{"compound": "PbMg₄Te₂SSe₂", "space_group": "Cm, No. 8", "method": "SOGGA", "effective mass of electrons [m_e]": 0.40}
{"compound": "Si5Sn", "space_group": "I-4m2", "method": "PET-MAD-S 1.6 (machine-learned potential)", "VRH shear modulus G [GPa]": 45.45, "aggregate Young's modulus Y (VRH) [GPa]": 113.9, "elastic constant C11 [GPa]": 141.9, "elastic constant C12 [GPa]": 33.58, "elastic constant C13 [GPa]": 54.55, "elastic constant C33 [GPa]": 123.3}
{"compound": "ordered PbS₀.₆Se₀.₄", "space_group": "C2/m, No. 12", "method": "DFT (r2SCAN)", "E_f [eV per atom]": -0.68}
{"compound": "Y₂ScGaN", "space_group": "P4/mmm, No. 123", "method": "DFT (PBEsol)", "remark": "without LO-TO splitting", "highest phonon wavenumber at q = 0 (without LO–TO splitting) [cm-1]": 472}